Computed values

crystal	case	theory	remark	result
unsupported 2-cation-layer slab model of the brookite TiO2 (210) surface	indexed on a 9.2 × 5.4 × 5.1 Å cell, bare	r2SCAN+rVV10	not checked against measurements	mean bond length of O bound to 2 cations (at the surface) 1.82 Å; mean Bader charge of O bound to 2 cations (at the surface) -1.02 e; mean bond length of O bound to 3 cations (at the surface) 1.95 Å; mean Bader charge of O bound to 3 cations (at the surface) -1.21 e
slab model of the monoclinic ZrO2 (100) surface (P21/c, free-standing, 6 cation layers)	bare	r2SCAN+rVV10	not checked against measurements	mean bond length of O bound to 2 cations (at the surface) 1.98 Å; mean Bader charge of O bound to 2 cations (at the surface) -1.21 e; mean bond length of O bound to 4 cations (at the surface) 2.25 Å; mean Bader charge of O bound to 4 cations (at the surface) -1.39 e
free-standing rhombohedral (R3) HfO2(111) slab with 5 cation layers	indexed on a 5.1 × 5.1 × 5.1 Å cell, with 4 H2O taken up on each face per 44 Å² cell, faces named by its polarization as cut	r2SCAN+rVV10	not checked against measurements; the film left that phase as it relaxed, and what it became depends on the search	mean bond length of O bound to 2 cations (at the polarization's negative face) 2.04 Å; mean Bader charge of O bound to 2 cations (at the polarization's negative face) -1.32 e; mean bond length of O bound to 3 cations (at the polarization's negative face) 2.10 Å; mean Bader charge of O bound to 3 cations (at the polarization's negative face) -1.32 e; mean bond length of O bound to 4 cations (at the polarization's negative face) 2.20 Å; mean Bader charge of O bound to 4 cations (at the polarization's negative face) -1.35 e
substrate-free Hf0.5Zr0.5O2 film 3 cation layers thick, cut parallel to the (110) plane of the non-polar Pbcn crystal	indexed on a 5.0 × 5.7 × 5.2 Å cell, Hf and Zr in alternate planes, bare	r2SCAN+rVV10	not checked against measurements	mean bond length of O bound to 2 cations (at the surface) 1.99 Å; mean Bader charge of O bound to 2 cations (at the surface) -1.25 e; mean bond length of O bound to 3 cations (at the surface) 2.09 Å; mean Bader charge of O bound to 3 cations (at the surface) -1.34 e